formula	space group	system	method	remark	result
Cu8Ti3	C2/m	-	LDA	-	electronic density of states near the Fermi level (within about 0.4 eV) 0.758 states/eV per atom; largest local magnetic moment (spin contribution) 0.000 μ_B
Fe3PtNi12	P4/mmm	-	vdW-DF-cx	-	electronic density of states near the Fermi level (within about 0.4 eV) 1.028 states/eV per atom; spin polarization ratio near the Fermi energy -51.54 %; largest local magnetic moment (spin contribution) 2.906 μ_B
La3Rh4Si4	Immm	-	r2SCAN	-	electronic density of states near the Fermi level (within about 0.4 eV) 0.536 states/eV per atom
Mo3ReSe4Te4	Pm	-	r2SCAN+rVV10	-	electronic density of states near the Fermi level (within about 0.4 eV) 0.268 states/eV per atom
Sc2TiN3	Cmmm	-	PBEsol	-	electronic density of states near the Fermi level (within about 0.4 eV) 0.212 states/eV per atom; G_VRH 185.1 GPa; E_VRH 441.4 GPa; max. Γ phonon freq. (computed cell) 600.0 cm⁻¹; Poisson's ratio from the Hill-averaged bulk and shear moduli 0.193; polycrystalline longitudinal sound velocity 10.09 km/s
Nb6V5Ni	Immm	-	LDA	-	electronic density of states near the Fermi level (within about 0.4 eV) 1.280 states/eV per atom
CeNiAlSi3	Cmcm	-	LDA	-	electronic density of states near the Fermi level (within about 0.4 eV) 0.886 states/eV per atom
C10H8Br2F2Sb2Ni	P-1	on the lattice of C10H8Br2F2Sb2Pt	LDA	-	electronic density of states near the Fermi level (within about 0.4 eV) 0.216 states/eV per atom; largest local magnetic moment (spin contribution) 0.002 μ_B
NiCu10Al3	P3m1	at 16 GPa	vdW-DF3-opt1	doubtful	electronic density of states near the Fermi level (within about 0.4 eV) 0.377 states/eV per atom
ScCu7O12	Im-3	+3% biaxial strain in the (110) plane	optPBE-vdW	-	electronic density of states near the Fermi level (within about 0.4 eV) 0.450 states/eV per atom
CoNi3Ge2	P3m1	-	PBEsol	-	electronic density of states near the Fermi level (within about 0.4 eV) 0.688 states/eV per atom
Fe5BGe2	I4/mcm	-	PBEsol	-	electronic density of states near the Fermi level (within about 0.4 eV) 0.915 states/eV per atom; spin polarization ratio near the Fermi energy -53.71 %; G_VRH 83.18 GPa; E_VRH 216.3 GPa; elastic stiffness coefficient c11 331.9 GPa; elastic stiffness coefficient c12 156.8 GPa
Fe3PdNi12	P4/mmm	+4.5% shear strain between [001] and [110]	r2SCAN	-	electronic density of states near the Fermi level (within about 0.4 eV) 0.735 states/eV per atom; spin polarization ratio near the Fermi energy -61.78 %; largest local magnetic moment (spin contribution) 3.134 μ_B
Fe3CoPtNi7	Pmmm	-	HSE12s	doubtful: the cell isn't fully relaxed	electronic density of states near the Fermi level (within about 0.4 eV) 0.308 states/eV per atom; spin polarization ratio near the Fermi energy -30.57 %; largest local magnetic moment (spin contribution) 3.593 μ_B
Hf8Ru3Ni	P4/mmm	-	BLYP	-	electronic density of states near the Fermi level (within about 0.4 eV) 0.928 states/eV per atom
V2RuPt	Cmmm	-	OFR2	-	electronic density of states near the Fermi level (within about 0.4 eV) 0.805 states/eV per atom